First-principles data

According to HSE06-D3(BJ)//r²SCAN+rVV10, the etch step (*Ge)(*GeH)2GeF + HF(g) + NH3(g) → (*GeH)2GeF2 + *GeH + NH3(g) (HF breaking the Ge-Ge back bond, with NH3 as the proton's relay) on Ge(110), with one H on each top Ge atom (1.36 nm² cell) (remark: r2SCAN+rVV10 missed its lab check on barriers; a higher saddle may lie on the way; a lower path may exist; the saddle covers only a later part of the step; the saddle covers only part of the step) has an energy barrier for the back reaction from the adsorbed product complex of 0.92 eV. At the HSE level, Zr(Hf) in HfO₂ (hafnium oxide) (Pca2₁, orthorhombic) (net spin 0 μB at charge 0 and 1 μB at charge -1) (remark: the host itself traps this carrier about as well) shows an acceptor ionization energy (0/−) of 5.68 eV and a trap depth E_c − E_t (0/−) of 0.41 eV. At the GGA-PBEsol level, the band of the Ru-O stretch of OH bonded to Ru (one mode per cell) at the reacting site after the step O-Ru(C5H5)* + H2O → O-Ru(OH)* + CpH (earlier: RuCp2 binds at O-H and loses Cp as CpH) on α-cristobalite SiO₂(101) surface with 4.9 single silanol groups per nm² (1.6 nm² cell) (remark: not checked against measurements; the product may have lower forms; less sure, as it couples to atoms that were held) shows an infrared intensity I_⊥ (per cell, field perpendicular to the surface plane) of 23 km/mol. At the ωB97M-V/SMD//B3LYP-D4 with no outer waters level, [VO(H₃SiO₄)(OH)(H₂O)₃]⁺(aq) + H₄SiO₄(aq) ⇌ [VO(H₃SiO₄)₂(H₂O)₃]⁺(aq) + H₂O (ligand, in any protonation state: silicate) (remark: not checked against measurements, and ωB97M-V/SMD's mean absolute error on binding constants is 9.3 log units) shows a log K value for the reaction at 25 °C of -0.9 and a ΔG° of reaction at 25 °C of 5.2 kJ mol⁻¹. According to r²SCAN+rVV10 on rescaled rev-vdW-DF2 geometries, one Mg atom replacing one Sc atom 4.8 Å under the Sc-terminated (010) face of ScSi (axes c < a < b) (remark: the same calculation in rev-vdW-DF2 missed its lab check on pure metals; run without spin, though it may be magnetic) has a formation energy of substitutional Mg on the Sc site (referenced to the elemental solids) of 1.84 eV. According to rev-vdW-DF2, the decomposition of surface-bound CH₂C(O)CCHC to surface-bound CHC(O)CCHC and hydrogen adatom on Ir(100) (remark: this method missed its lab check) has an activation barrier relative to the adsorbed reactant of 0.37 eV. At the PBEsol ΔSCF on r²SCAN+rVV10 geometries level, an N atom (bonded to 2 C and Hf; one of 2 alike) of intact adsorbed Hf(NMe2)4 on clean β-Si₃N₄(101̄0) surface (coverage 0.76 per nm²) (remark: its lab check passed, but had no case like this; at best metastable, as a reacted form is lower; a bond of the surface opens) shows a binding energy E_b of the nitrogen 1s level with respect to the vacuum level of the surface without adsorbates (calibrated to one measured line) of 404.67 eV and a N 1s relative binding energy (substrate line set to zero) of 1.01 eV. At the GGA-PBEsol level, one Mg adatom at the triangular-microfaceted B step of the Ti(0001) surface (remark: the same calculation in r2SCAN+rVV10 missed its lab check on barriers; the program warned about an electronic state) shows a step-edge crossing barrier for a downward hop, referenced to the adatom at the upper edge of 0.827 eV and a descent saddle-point energy for the exchange mechanism, relative to the upper-edge adsorption site of 0.588 eV.